{"compound": "zincblende InP", "system": "cadmium–nitrogen complex (Cd_In–N_P), charge -1, C3v symmetry, local vibrational mode: the highest of 2, 2-fold degenerate", "method": "r2SCAN meta-GGA", "proportion of the vibrational mode's kinetic energy localised on the nitrogen of the defect": 0.95}
{"compound": "HfO2", "space_group": "Pca21", "system": "C on O's site next to Sr on Hf's site, charge +1, at a 3-fold site of O, C1 symmetry, local vibrational mode: the 2nd highest of 2, an asymmetric O-C-O stretch", "method": "r2SCAN meta-GGA", "proportion of the vibrational mode's kinetic energy localised on the carbon of the defect": 0.65, "fraction of the mode's kinetic energy on one O atom 1.42 Å from the defect C atom": 0.25, "fraction of the mode's kinetic energy on one O atom 1.39 Å from the defect C atom": 0.06}
{"compound": "hexagonal GaN", "system": "calcium–silicon complex (Ca_Ga–Si_Ga), charge 0, C1 symmetry, local vibrational mode: the 5th highest of 9, mostly of atoms other than the defect's Si, in a phonon gap", "method": "r2SCAN meta-GGA", "fraction of the mode's kinetic energy on one N atom 1.80 Å from the defect Si atom": 0.36, "fraction of the mode's kinetic energy on one N atom 1.79 Å from the defect Si atom": 0.17, "fraction of the mode's kinetic energy on one N atom 1.72 Å from the defect Si atom": 0.14, "fraction of the mode's kinetic energy on one N atom 1.78 Å from the defect Si atom": 0.04, "fraction of the mode's kinetic energy on a nearby Ca atom": 0.03, "fraction of the mode's kinetic energy on a nearby N atom": 0.02}
{"compound": "zincblende GaAs", "system": "boron–zinc complex (B_Ga–Zn_Ga), charge -1, Cs symmetry, local vibrational mode: the highest of 3", "method": "r2SCAN meta-GGA", "proportion of the vibrational mode's kinetic energy localised on the boron of the defect": 0.94, "fraction of the mode's kinetic energy on one As atom 2.16 Å from the defect B atom": 0.03, "angular deviation from ⟨110⟩ of the motion of the boron atom in the defect [degrees]": 14}
{"compound": "zinc-blende SiGe", "space_group": "F-43m", "system": "P on Ge's site next to interstitial O, an ordered alloy, charge -1, C2v symmetry, local vibrational mode: the 5th highest of 8, mostly of atoms other than the defect's O and P", "method": "r2SCAN meta-GGA", "higher of the kinetic energy distribution (KED) fractions for the 2 silicon atoms 1.72 Å from the defect's oxygen": 0.20, "mode KE fraction on one Si at 1.72 Å from defect O (lower of 2 values)": 0.20, "higher of the kinetic energy distribution (KED) fractions for the 2 silicon atoms 2.28 Å from the defect's phosphorus": 0.06, "mode KE fraction on one Si at 2.28 Å from defect P (lower of 2 values)": 0.06}
{"compound": "C-type Y2O3", "system": "silicon–oxygen complex (Si_Y–O_i), charge +1, C1 symmetry, local vibrational mode: the highest of 5, mainly a stretch of O-O", "method": "r2SCAN meta-GGA", "proportion of the vibrational mode's kinetic energy localised on the oxygen of the defect": 0.49, "mode kinetic energy fraction on O at 1.47 Å from the defect's O": 0.37, "proportion of the vibrational mode's kinetic energy localised on the silicon of the defect": 0.08, "fraction of the mode's kinetic energy on one O atom 1.65 Å from the defect Si atom": 0.04, "angular deviation from ⟨110⟩ of the motion of the oxygen atom in the defect [degrees]": 17}